| Compound | Symmetry | Method | Result |
|---|---|---|---|
| SnAuLa3S7 | P63, no. 173 | r²SCAN | Fröhlich coupling constant α for holes 1.98; polaron binding energy for holes 59 meV; hole effective mass including the polaron correction 1.6 m_e; mean longitudinal optical phonon energy 29 meV |
| gallium(III) selenide | I41md, no. 109 | r2SCAN+rVV10 and r2SCAN | Fröhlich coupling constant α for holes 1.11; polaron binding energy for holes 31 meV; hole effective mass including the polaron correction 1.0 m_e; mean longitudinal optical phonon energy 27 meV |
| SrGeB2O6 | R-3, no. 148 | r²SCAN | Fröhlich coupling constant α for holes 7.42; mean longitudinal optical phonon energy 64 meV |
| lithium niobite | R3m, no. 160 | r²SCAN | Fröhlich coupling constant α for holes 0.855; polaron binding energy for holes 53 meV; hole effective mass including the polaron correction 0.81 m_e; mean longitudinal optical phonon energy 59 meV |
| hexagonal GST124 | - | r2SCAN+rVV10 and r2SCAN | Fröhlich coupling constant α for holes 0.221; polaron binding energy for holes 2.9 meV; hole effective mass including the polaron correction 0.069 m_e; mean longitudinal optical phonon energy 14 meV |
| TiSrN2 | P4/nmm, no. 129 | r²SCAN | Fröhlich coupling constant α for holes 1.26; polaron binding energy for holes 82 meV; hole effective mass including the polaron correction 0.79 m_e; mean longitudinal optical phonon energy 65 meV |
| CAs2O5 | P1, no. 1 | r2SCAN+rVV10 and r2SCAN | Fröhlich coupling constant α for holes 4.76; polaron binding energy for holes 323 meV; mean longitudinal optical phonon energy 63 meV |
| calcium metavanadate | C2/m, no. 12 | r²SCAN | Fröhlich coupling constant α for holes 5.40; polaron binding energy for holes 406 meV; mean longitudinal optical phonon energy 70 meV |
| TaLi6KO6 | R-3m, no. 166 | r²SCAN | Fröhlich coupling constant α for holes 4.46; polaron binding energy for holes 353 meV; hole effective mass including the polaron correction 6.7 m_e; mean longitudinal optical phonon energy 75 meV |
| ordered Sr0.8Ca0.2S | I4/mmm, no. 139 | r2SCAN+rVV10 and r2SCAN | Fröhlich coupling constant α for holes 2.43; polaron binding energy for holes 92 meV; hole effective mass including the polaron correction 1.5 m_e; mean longitudinal optical phonon energy 37 meV |
| scandium(III) selenide | C2/m, no. 12 | r²SCAN | Fröhlich coupling constant α for holes 1.01; polaron binding energy for holes 36 meV; hole effective mass including the polaron correction 0.59 m_e; mean longitudinal optical phonon energy 35 meV |
| lanthanum selenate | R-3c, no. 167 | r²SCAN | Fröhlich coupling constant α for holes 13.8; mean longitudinal optical phonon energy 48 meV |